Computed values

PBEsol+DMFT gives the lanthanum manganese zinc germanide La2Mn3ZnGe4 (#115) a maximum long-time d-shell magnetic moment in the paramagnetic phase of 3.081 μ_B and a largest equal-time local magnetic moment of any d shell of 3.316 μ_B.
PBEsol+DMFT gives intermetallic NiAgAl2 (#225) a maximum long-time d-shell magnetic moment in the paramagnetic phase of 0.013 μ_B, a largest equal-time local magnetic moment of any d shell of 0.921 μ_B and a QP mass enhancement of 1.076.
PBEsol+DMFT gives Mn incorporated on the Ge sublattice in dinickel germanide (#194) (25% Mn-doped) a maximum long-time d-shell magnetic moment in the paramagnetic phase of 3.519 μ_B and a largest equal-time local magnetic moment of any d shell of 3.683 μ_B.
PBEsol+DMFT gives a (1 0 0)-oriented surface of intermetallic Hf2Rh2In (#127) (7.5 Å thick film) a maximum long-time d-shell magnetic moment in the paramagnetic phase of 0.051 μ_B, a largest equal-time local magnetic moment of any d shell of 1.228 μ_B and a QP mass enhancement of 1.031.